Computed values

Within PET-OMat-S (machine-learned potential), neutral antisite Ag on the In sublattice (AgIn) in SrAg<sub>2</sub>InGa (Imm2) (25-site supercell, all Δμ = 0 relative to the elemental phases) is found to have a formation energy of 0.33 eV.
The neutral In vacancy (VIn) (site 1 of 8) in In<sub>8</sub>N<sub>3</sub>Sb<sub>5</sub> (Cm) (48-site supercell, all Δμ = 0 relative to the elemental phases) was studied in DFT-PBEsol, where its formation energy equals 0.72 eV.
Within SevenNet-0 (machine-learned potential), the neutral Ga vacancy (VGa) (next to 4 As) in ordered GaAs<sub>0.6</sub>Sb<sub>0.4</sub> (Cm) (30-site supercell, all Δμ = 0 relative to the elemental phases) is found to have a formation energy of 2.08 eV.
A neutral Ni interstitial in LaPtNiAl (R3m) (32-atom cell, from the pure elements) was studied in DFT-HSE06 (remark: doubtful: it includes the strain energy of another functional's geometry), where its formation energy equals 0.75 eV.
Within DFT-HSE06, the neutral N vacancy (VN) (4-fold site) in Li<sub>4</sub>Ca<sub>3</sub>Si<sub>2</sub>N<sub>6</sub> (C2/m) (30-site supercell, all Δμ = 0 relative to the elemental phases) (remark: doubtful: it includes the strain energy of another functional's geometry) is found to have a formation energy of 4.62 eV.
Neutral antisite Bi on the As sublattice (BiAs) in Y<sub>3</sub>As<sub>2</sub>Bi (P-3m1) (24-site supercell, all Δμ = 0 relative to the elemental phases) was studied in SevenNet-l3i5 (machine-learned potential), where its formation energy equals 1.69 eV.
Within DFT-r2SCAN, the neutral Cu vacancy (VCu) in CaCuZnAl (R3m) (32-site supercell, all Δμ = 0 relative to the elemental phases) is found to have a formation energy of 0.89 eV.
Within BEEF-vdW, the neutral In vacancy (VIn) (site 5 of 5) in Pd<sub>2</sub>Ni<sub>2</sub>AgIn<sub>5</sub> (P3m1) (30-site supercell, all Δμ = 0 relative to the elemental phases) is found to have a formation energy of 1.88 eV.
Within DFT-r2SCAN, the neutral Ru vacancy (VRu) in Y<sub>2</sub>Ru<sub>3</sub>Cu (R-3m) (24-site supercell, all Δμ = 0 relative to the elemental phases) is found to have a formation energy of 1.58 eV.
Neutral antisite Zr on the Hf sublattice (ZrHf) in Hf<sub>2</sub>Zr<sub>5</sub>NbN<sub>8</sub> (P2/m) (32-site supercell, all Δμ = 0 relative to the elemental phases) was studied in PET-OMat-S (machine-learned potential), where its formation energy equals 0.02 eV.
Within GAM, a neutral O interstitial (O<sub>i</sub>) in Zn<sub>3</sub>S<sub>2</sub>Se (I-4m2) (30-site supercell, all Δμ = 0 relative to the elemental phases) is found to have a formation energy of 0.22 eV.
Within SCAN+rVV10, the neutral S vacancy (VS) (site 2 of 2) in ordered SnS<sub>1.5</sub>Se<sub>0.25</sub>Te<sub>0.25</sub> (R3m) (24-site supercell, all Δμ = 0 relative to the elemental phases) (remark: doubtful: it includes the strain energy of another functional's geometry) is found to have a formation energy of 1.70 eV.
Neutral antisite Ga on the Ge sublattice (GaGe) (site 3 of 3) in La<sub>2</sub>Cu<sub>3</sub>GaGe<sub>4</sub> (P-4m2) (30-site supercell, all Δμ = 0 relative to the elemental phases) was studied in PET-MAD-S 1.6 (machine-learned potential), where its formation energy equals 0.07 eV.
Within SevenNet-0 (machine-learned potential), neutral antisite Te on the Ge sublattice (TeGe) in Ba<sub>2</sub>GeTe<sub>2</sub>F<sub>2</sub> (P-4m2) (28-site supercell, all Δμ = 0 relative to the elemental phases) is found to have a formation energy of 0.29 eV.
A neutral O vacancy (site 1 of 2) in FeSb2O6 (P42/mnm) (36-atom cell, from the pure elements) was studied in DFT-PBEsol, where its formation energy equals 2.80 eV.
Within DFT-r2SCAN, a neutral Rh-on-Mn antisite in MnRhAs (P63mc) (36-atom cell, from the pure elements) is found to have a formation energy of 0.24 eV.